DFT results

orthorhombic SrTiO₃ (Imma, no. 74), -1.5% uniaxial strain along [100], other dimensions held; DFT (PBEsol); energy relative to the unstrained cell: 3.103 meV/atom; uniaxial stress, positive in tension: -5.183 GPa
AsS (Fm-3m); DFT (PBE); lattice constant a: 5.361 Å; density: 4.612 g/cm³; mean distance to the nearest neighbour: 2.681 Å [measured: AsS (pararealgar, P21/c): density = 3.5 g/cm³ (from X-ray cell)]
cubic Tl₃NbSe₄ (I4̄3m, no. 217), +1% biaxial strain in the (110) plane; SevenNet-0 (machine-learned potential); volume: 32.5 Å³/atom
hexagonal SbI₃ (P6₃, no. 173), -1.2% uniaxial strain along [11-20]; r2SCAN+D3(BJ); electron effective mass: 0.48 m_e
trigonal Ti₃Ta₅C₄ (P3m1, no. 156), -1% uniaxial strain along [0001]; DFT (PBEsol); energy relative to the unstrained cell: 1.666 meV/atom; uniaxial stress, positive in tension: -3.683 GPa
cubic MnGa₄ (Im3̄m, no. 229); MS2; volume: 16.6 Å³/atom
tetragonal CoGe₃ (P4₂/mnm, no. 136); DFT (PBE); volume: 17.4 Å³/atom
orthorhombic Sn₂GeSi₇ (Imm2, no. 44); DFT (r2SCAN); volume: 23.0 Å³/atom
Li2CoTiO4 (P-1); hybrid DFT (HSE06); magnetic moment: 0.38 μB/atom
Hf3Zr2N5 (C2/m), -1.6% uniaxial strain along [001]; SevenNet-0 (machine-learned potential); energy relative to the unstrained cell: 3.001 meV/atom; uniaxial stress, positive in tension: -5.067 GPa
monoclinic GeSi₃O₈ (C2/m, no. 12); DFT (r2SCAN); static dielectric constant: 11.3
tetragonal Mg₃ZnO₄ (P4/mmm, no. 123); rigid-ion Morse (force field) (remark: without LO-TO splitting); highest zone-center phonon: 668 cm-1